{"formula": "the gas-phase ion-pair formation e⁻ + SrI → Sr⁺ + I⁻ + e⁻", "xc": "PBE0-D3(BJ)//ωB97X-D3(BJ)", "remark": "not checked against measurements; the neutral has a lower form", "thermodynamic threshold energy at 0 K [eV]": 5.68}
{"formula": "rhodium silicide (RhSi)", "sg": "No. 62", "case": "randomly located oxygen interstitial defects (O_i), N_defects/N_sites = 3.0/100", "xc": "GGA-PBEsol", "remark": "many defects may have changed form on relaxing", "d_min(O–O) [angstrom]": 3.82, "closest O···Rh contact [angstrom]": 1.98, "closest O···Si contact [angstrom]": 1.66, "d_min(Rh–Rh) [angstrom]": 2.74, "closest Rh···Si contact [angstrom]": 2.25, "d_min(Si–Si) [angstrom]": 2.50}
{"formula": "amorphous In-Ga-Zn oxide (In:Ga:Zn = 2:1:1)", "case": "O atom (bonded to 4 In at 2.10 to 2.30 Å), defect-free, quenched sample 7", "xc": "HSE06 on r²SCAN geometries", "remark": "such values missed their lab check; a learned potential made the glass", "¹⁷O quadrupolar coupling constant C_Q [MHz]": -2.42}
{"formula": "one iron atom on an unsupported 1H-phase MoTe₂ monolayer with one tellurium vacancy on the upper side", "case": "adatom arriving from the upper side, at its relaxed position, 62-atom periodic layer", "xc": "HSE06+rVV10 on r²SCAN+rVV10 geometries", "ε_HOMO relative to E_vac on the atom's side [eV]": -5.04, "E_LUMO vs. vacuum level on the side with the atom [eV]": -4.05}
{"formula": "CO adsorbed on the hydroxylated bixbyite In₂O₃ (111) surface (3.4 bridging OH nm⁻²)", "case": "not dissociated, surface concentration 0.56E14 cm-2", "xc": "rev-vdW-DF2//r²SCAN+rVV10", "remark": "not checked against measurements; at best metastable, as a reacted form is lower in r2SCAN+rVV10; a bond of the surface opens", "adsorbate binding energy Eb (more negative = stronger binding) [eV]": -0.23}
{"formula": "bare Cu(111) slab", "case": "reaction C2H5* → C2H4 + H* at a full inhibitor layer of iodoethane (bound by EtI → C2H5* + I*; 2.7 per nm²), cell footprint 1.48 nm²", "xc": "r²SCAN+rVV10", "remark": "this method missed its lab check on layers' densities and losses", "activation energy Ea [eV]": 0.78, "ΔE_rxn (adsorbed products) [eV]": 0.48, "energy change of reaction, with the gaseous product released from the surface [eV]": 0.95, "desorption energy of the gaseous by-product [eV]": 0.46}
{"formula": "Al(Me-amd) adsorbed on Al/Sc-terminated Al3Sc(111)", "case": "Me-amd: N,N'-dimethylacetamidinate", "xc": "RPBE//rev-vdW-DF2", "remark": "the same calculation in rev-vdW-DF2 missed its lab check", "E_form using solid Al and CH₄, NH₃ and H₂ gases as references [eV]": 4.53}
{"formula": "HfCp2Me2 adsorbed on α-cristobalite SiO2(101) with 4.9 single silanols per nm²", "case": "not dissociated, surface concentration 0.61E14 cm-2", "xc": "ωB97M-V//r²SCAN+rVV10", "remark": "the same calculation in r2SCAN+rVV10 missed its lab check", "adsorbate binding energy Eb (more negative = stronger binding) [eV]": -0.92}